DFT results

Ca4Mg31Al6 [P321] by r²SCAN -> heat of formation -0.1 eV per atom
Cu2HgIn2S5 [Cm] by r²SCAN -> volume per atom 22 Å^3/atom
EuHf3N5 [Cmcm] by r²SCAN -> volume per atom 13 Å^3/atom
Y3CBi(100) [Cmmm] by r²SCAN -> work function 3.0 eV
Y4NiS3(10-1) [P2/c], treated as non-magnetic by r²SCAN -> surface energy γ 0.8 J m⁻²
Li14UZr6N14 [P-3], neutral V(N) defect by r²SCAN -> total magnetic moment difference (cell with one vacancy minus perfect cell) 0.75 μB
CsMo3Se3 [P63/m] by r2SCAN+rVV10 -> crystal density 6.15 g/cm3, decomposition energy ΔE_d (compound minus competing phases) -60 meV atom⁻¹, energy of cohesion 4.70 eV per atom; vs measured: density 6.15 g/cm³ (X-ray density)
MoO2 (molybdenum(IV) oxide) [Pnma] by r²SCAN -> highest magnetic moment on any atom 0.43 μB, saturation magnetic polarisation J_s 0.00 T, energy of the lowest non-ferromagnetic order relative to the ferromagnetic state -16 meV per magnetic atom
ScAlHf2N2(10-12) [P63/mmc] by r²SCAN -> work function 3.6 eV
Rh5Bi8 [P-1] by r2SCAN+rVV10 -> magnetization M 0.0 μ_B/atom
Ta2NiRu(111) [Cmcm] by r²SCAN -> surface energy γ 2.5 J m⁻²
KPd8Se4Br8(001) [P-4m2], slab: large by RPBE (remark: relaxed again to a volume 13% larger than its try's) -> ΔE_H2O* (RPBE) -0.39 eV